crystal & case & functional & remark & transition level above valence band of amorphous ZrO2 (+1/0) [eV] \\
\hline
V_O–F complex near the a-ZrO$_{2}$/a-Al$_{2}$O$_{3}$ interface & 0.1 Å into the amorphous Al2O3 from interface 1 & r2SCAN & one site in one model; the glass itself may hold the carrier; the same calculation in HSE06 missed its lab check & 3.85 \\